First-principles data

We ran GGA-PBEsol on Cu5 Sb1 [C2/m, #12] and found that its compression modulus is 135 GPa.

When Ca1 Ni1 Si2 [C2/m, #12] is calculated with HSE06 hybrid DFT, the electronic density of states near the Fermi level (within about 0.4 eV) is 0.240 states/eV per atom and the highest Γ-point phonon frequency of the simulation cell is 373.1 cm⁻¹.

We ran GGA-PBEsol on AgCuAsO4 [I-4] and found that its maximum local spin moment is 0.497 μ_B.

We ran HSE06 hybrid DFT on magnesium pyrovanadate (Mg2V2O7) [P-1, #2] and found that its theoretical bandgap energy is 4.32 eV.

We ran WC on ordered LaSn0.25Ge0.75 [Cm, #8] and found that its electronic density of states near the Fermi level (within about 0.2 eV) is 0.839 states/eV per atom.

We ran HSE06 hybrid DFT on Ru1 Ti4 [I4/m, #87] and found that its formation enthalpy is -0.38 eV atom⁻¹.

We ran rev-vdW-DF2 on Pb2SiGe3 [Imm2] and found that its theoretical bandgap energy is 0.00 eV.

We ran GGA-PBEsol on Co2NiAl [P4/mmm] (at 12 GPa) and found that its mean atomic volume is 10.4 Å³ per atom.

When C1 Si4 Sn1 [Imm2, #44] (at 8 GPa) is calculated with r2SCAN+SOC, the electronic density of states near the Fermi level (within about 0.2 eV) is 0.211 states/eV per atom.

We ran SOGGA on W2RhCu [I4/mmm] and found that its electronic density of states near the Fermi level (within about 0.2 eV) is 1.067 states/eV per atom and its ⟨v_F⟩ is 3.433 10⁵ m/s.

When Ni2GaSi [P63/mmc] (on the lattice of Ni2GaAl) is calculated with r2SCAN meta-GGA, the electronic density of states near the Fermi level (within about 0.2 eV) is 0.295 states/eV per atom.

When ordered CuGe0.5Si0.5As2 [I-42m, #121] is calculated with PET-MAD-S 1.6 (machine-learned potential), the formation enthalpy is -0.05 eV atom⁻¹.

We ran PET-OMat-S (machine-learned potential) on In2 Pt2 Sr1 [I4/mmm, #139] and found that its mean atomic volume is 23.8 Å³ per atom.

We ran HSE06 hybrid DFT on Co3 Ru3 Ta1 Ti1 [P4mm, #99] and found that its electronic density of states near the Fermi level (within about 0.2 eV) is 0.718 states/eV per atom.

We ran WC on Cu2 Mg1 Ta1 [P4/mmm, #123] and found that its electronic density of states near the Fermi level (within about 0.2 eV) is 0.618 states/eV per atom and its ⟨v_F⟩ is 5.543 10⁵ m/s.

We ran GGA-PBEsol on Cd1 Cl2 F2 Rb2 [I4/mmm, #139] (remark: without LO-TO splitting) and found that its highest Γ-point phonon frequency is 311 cm⁻¹.